Simulation summary

formula; space group; system; theory; calculated Eg [eV]
Ba3P2O8; R-3m; +4.5% shear strain between [1-100] and [11-20]; hybrid DFT (HSE06); 7.02
AgLiSn₂Br₆; R3; -; DFT (r2SCAN); 3.13